Calculated properties

| crystal | case | functional | remark | result |
|---|---|---|---|---|
| clean Ta(110) | C atom (bonded to 2 H, C and S) of intact adsorbed EtSH, adsorbed at an areal density of 0.81/nm² | r²SCAN ΔSCF on r²SCAN+rVV10 geometries | its lab check passed, but had no case like this; at best metastable, as a reacted form is lower | C 1s core-level binding energy (CLBE, Fermi-level reference, aligned to one measured peak) 284.89 eV |
| bare GaN (101̄0) substrate | C atom (bonded to 3 H and C; C-C 1.53 Å; one of 3 alike) of intact adsorbed SiH3(NiPr2), adsorbed at an areal density of 1.01/nm² | HSE06 ΔSCF on r²SCAN+rVV10 geometries | its lab check passed, but had no case like this; at best metastable, as a reacted form is lower | E_B(C 1s) (adsorbate-free surface E_vac = 0, calibrated to one experimental line) 290.54 eV |
| bare Mo(110) | C atom (in C8H20N2Si; bonded to 2 H, N and C; C-N 1.46 Å, C-C 1.52 Å; one of 2 alike) of reacted SiH2(NEt2)2 (split into C8H21N2Si (on Mo) and H (on Mo)), coverage 0.65 per nm² | PBEsol ΔSCF on r²SCAN+rVV10 geometries | its lab check passed, but had no case like this; other products may be lower | C 1s core-level binding energy (CLBE, Fermi-level reference, aligned to one measured peak) 285.60 eV |
| hydroxylated (001) surface of anatase TiO₂ with 4.7 terminal OH groups per nm² | C atom (in C4H13N2Si; bonded to 3 H and N; 2.2 Å above the adsorbate-free surface's top heavy atom) of the adsorbed product of the step O-H* + SiH(NMe2)3 → O-SiH(NMe2)2* + HNMe2, adsorbed at an areal density of 0.78/nm² | r²SCAN ΔSCF on r²SCAN+rVV10 geometries | its lab check passed, but had no case like this; the real surface's full reconstruction is left out; the product may have lower forms | E_B(C 1s) (adsorbate-free surface E_vac = 0, calibrated to one experimental line) 290.75 eV |
| distorted form of the adsorbate-free c-TaN(100) surface | C atom (bonded to H, O and 2 C) of intact adsorbed AlMe2(OiPr), adsorbed at an areal density of 0.65/nm² | RPBE ΔSCF on r²SCAN+rVV10 geometries | its lab check passed, but had no case like this; the thin slab distorts; the surface is metastable, as it has a lower form; the slab is probably too thin, so it may be 0.4 eV off; the hole is probably overscreened in this small cell | C 1s core-level binding energy (CLBE, Fermi-level reference, aligned to one measured peak) 287.33 eV |
| clean m-HfO₂(1̄11) | C atom (bonded to 3 H and N; C-N 1.45 Å; one of 7 alike) of intact adsorbed Zr(NMe2)4, adsorbed at an areal density of 0.76/nm² | PBEsol ΔSCF on r²SCAN+rVV10 geometries | its lab check passed, but had no case like this | E_B(C 1s) (adsorbate-free surface E_vac = 0, calibrated to one experimental line) 290.60 eV |
| Si(100)-(2×1), with one F on each dimer atom | C atom (in C9H17N2Zr; bonded to 3 H and N; one of 4 alike) of reacted ZrCp(NMe2)3 (split into C9H17FN2Zr (with F from the slab, on F) and C2H6N (on Si)), coverage 0.85 per nm² | r²SCAN ΔSCF on r²SCAN+rVV10 geometries | its lab check passed, but had no case like this; other products may be lower | E_B(C 1s) (adsorbate-free surface E_vac = 0, calibrated to one experimental line) 291.20 eV |
| Ir(111) with one fcc-bound O atom per four top-layer Ir atoms (2×2 periodicity) | C atom (bonded to 3 H and O; one of 4 alike) of intact adsorbed Ti(OMe)4, adsorbed at an areal density of 0.98/nm² | r²SCAN ΔSCF on r²SCAN+rVV10 geometries | its lab check passed, but had no case like this; a bond of the surface opens | C 1s core-level binding energy (CLBE, Fermi-level reference, aligned to one measured peak) 285.29 eV |